Computed values

## gas-phase dissociative ionization e⁻ + Bi(vinyl)3 → Bi(vinyl)2⁺ + C2H3 + 2 e⁻
ωB97M-V//ωB97X-D3(BJ) results
remark: not checked against measurements
0 K thermochemical threshold energy: 9.39 eV

## attack of aqueous F⁻, accompanied by NH₄⁺, on SiO₂ (modeled by the Si(OSiH₃)F₂-OSiH₃ cluster) with rupture of the Si–O bond, 3 extra explicit H2O, [preassociated etchant] = 1 M, associative mechanism
r2SCAN-D4/SMD//B3LYP-D4 results
remark: this method missed its lab check; the change with temperature is unreliable
log10 of the Eyring rate constant per bond (s⁻¹) at 80 °C and 1 M preassociated etchant: 6.6

## aqueous cleavage of the Ge-Ge bond of Ge(OGeH3)3-GeH3 (a cluster model of germanium under its native oxide) by water, neat H₂O, associative path, 3 added explicit H₂O
LC-ωPBE-D3(BJ)/SMD//B3LYP-D4 results
remark: this method missed its lab check; in ωB97M-V/SMD it lies below a neighboring minimum, so is no barrier from that side
G(TS1) − ΣG(isolated reactants) at 25 °C (Ge–O bond formation and 2 H transfers): 88.1 kJ mol⁻¹

## gaseous MoCl2Br2, name: dibromodichloromolybdenum
PBE0-D3(BJ)//ωB97X-D3(BJ) results
remark: not checked against measurements
vertical ionization energy: 8.70 eV
adiabatic IE: 8.58 eV
vertical electron affinity: 2.05 eV
adiabatic electron affinity: 2.77 eV
vertical electron detachment energy of the anion: 3.44 eV

## Al-terminated γ-TiAl(110) surface reaction TiBr₄* + Al(CH₃CH(CH₂)CH₃)2* → TiBr₃* + Al(CH₃CH(CH₂)CH₃)2Br*
optB88-vdW//rev-vdW-DF2 results
remark: this method puts whole depositions too far uphill
surface reaction energy ΔE, each adsorbate in its own cell: 0.19 eV

## gas-phase dissociative electron attachment e⁻ + BCl(NEt2) → BCl + NEt2⁻
ωB97M-V//ωB97X-D3(BJ) results
remark: not checked against measurements
0 K thermochemical threshold energy: 2.86 eV

## the Σ39 (111) twist grain boundary in fcc Rh
r2SCAN results
remark: not checked against measurements
work of separation relative to the crystal's relaxed free surfaces: 3.83 J/m2
single-crystal cleavage work parallel to the boundary planes: 4.51 J/m2

## (100)-(2×1) Si₀.₅Ge₀.₅ with one F on each dimer atom, etch step (*Si)2(*SiF)GeF + F(g) → (*Si)(*SiF)GeF2 + *Si• (F• breaking the Ge-Si back bond, from the Ge side), 1.22 nm² cell, Ge site starting with one 1.74 Å bond to F and 2.40, 2.41 and 2.46 Å bonds to Si
r2SCAN+rVV10 results
remark: its electronic state is in doubt; one random arrangement of the alloy
equilibrium length of the newly formed Ge-F bond in the optimized product structure: 1.76 Å